- Sr4ScO5 in R-3m: r²SCAN density ρ 4.74 g/cc, energy above the convex hull of competing phases 99 meV/atom, cohesive energy per atom 5.50 eV per atom, density of states at the Fermi level 0.09 per eV per atom
- hexagonal InZr3N5 in P63mc: r²SCAN average volume per atom 13.8 A^3/atom
- rhombohedral Zn4HfN4 in R-3m: r²SCAN density ρ 7.36 g/cc, energy above the convex hull of competing phases 133 meV/atom, cohesive energy per atom 3.89 eV per atom, density of states at the Fermi level 0.18 per eV per atom
- tetragonal Nd2Zr3N3 in P4/mmm: r²SCAN average volume per atom 18.1 A^3/atom
- Cr5Si3 in I4/mcm: r²SCAN density ρ 5.86 g/cc, energy above the convex hull of competing phases 26 meV/atom, cohesive energy per atom 4.12 eV per atom, density of states at the Fermi level 0.53 per eV per atom; vs lab value: density 5.9 g/cm³ (X-ray)
- rhombohedral BaGa2TiO6 in R3m, no spin: r²SCAN density ρ 5.94 g/cc, cohesive energy per atom 5.67 eV per atom
- tetragonal VRh2Pt in P4/mmm: r²SCAN formation energy from the elements -0.47 eV per atom
- (10-1) triclinic Al2Ge2O7 surface in P-1: r²SCAN E_surf 1.29 J/m²
- orthorhombic Na2NiCoO4 in Imma: HSE06 calculated Eg 1.33 eV
- rhombohedral CuTaO3 in R-3c: r2SCAN+U magnetization M 0.00 μB/atom
- tetragonal Ni5SiB2 in I4/mcm: r²SCAN modulus of rigidity 54.1 GPa, modulus of elasticity in tension 151 GPa
- triclinic CaBi(PO4)Cl2 in P-1: r2SCAN+rVV10 average volume per atom 18.0 A^3/atom